Computed values

compound, space group, case, theory, remark, γ_surf [J/m²]
Mg₅Se₄Te (100) surface, I4̄m2, 6.4 Å film, WC, doubtful: it includes the strain energy of another functional's geometry, 0.54
CsRbHOCl (010) surface, Cm, 12.9 Å film, N12, doubtful: it includes the strain energy of another functional's geometry, 0.26
ScHfSn (100) surface, P4/nmm, 10.5 Å film, r²SCAN+SOC, doubtful: it includes the strain energy of another functional's geometry, 1.67
YNbSi (100) surface, P4/nmm, 9.9 Å film, LDA, doubtful: it includes the strain energy of another functional's geometry, 2.12